DFT results

Compound & System & Theory & Remark & Reaction energy of the ligand's uptake [eV] \\
\hline
(01-12) surface of α-AlF3 at its hexacoordinate site & reaction Al* + pyridine(g) → Al(py)* (py = pyridine) at a top Al atom (originally bonded to 6 F), in-plane supercell area: 1.92 nm2 & rev-vdW-DF2//r2SCAN+rVV10 & not checked against measurements; a state may be metastable & -1.74 \\
fluorinated monoclinic ZrO2(-111), with 18.0 F per nm² & reaction Zr* + F* + Htfac(g) → Zr(tfac)* + HF(g) (tfac = trifluoroacetylacetonate) at a top Zr atom (originally bonded to 6 F; already out on the surface, 6.4 Å from its lattice site), in a rebuilt form of the surface, 1.33 nm² cell & rev-vdW-DF2//r2SCAN+rVV10 & not checked against measurements; the surface has many rebuilt forms, and lower ones may exist; the surface is metastable, as it has a lower form & -0.71 \\